compound	symmetry	system	theory	calculated band gap [eV]	lab value
cubic SrCaGe (110) surface	F-43m, cubic	thickness t = 13.0 Å	HSEsol	0.42	-
Hf2NiCu3Al2	P3m1	(11-20) surface, 4.1 Å film	vdW-DF	0.00	-
hexagonal Cu3Sn (0001) surface	P6_3/mmc, hexagonal	thickness t = 8.5 Å	r2SCAN	0.00	bulk Cu3Sn (phase not stated): band gap = 0 eV (a metal, no gap)
monoclinic InAlSe2 (001) surface	C2/c, monoclinic	thickness t = 12.3 Å	HSEsol	1.60	-
tetragonal Ta3W	P4/mmm, tetragonal	-	HSE06	0.00	-
MnCr2O8	P-3	-	GW (G₀W₀@r²SCAN)	2.87	-
monoclinic BaPt2InSn (010) surface	P2_1/m, monoclinic	thickness t = 9.3 Å	r2SCAN	0.00	-
KCdSbCl6	P312	(11-20) surface, 3.4 Å film	HSE06	3.24	-
MgZr	P4/nmm	(110) surface, 10.8 Å film	HSE06	0.00	-
cubic Sc3Ga (111) surface	Pm-3m, cubic	thickness t = 10.0 Å	HSE06	0.00	-
rhombohedral Sc4HfN4 (10-11) surface	R-3m, rhombohedral	thickness t = 11.0 Å	HSE06	0.00	-
orthorhombic Pd2P (110) surface	Cmc2_1, orthorhombic	thickness t = 7.9 Å	HSE06	0.00	-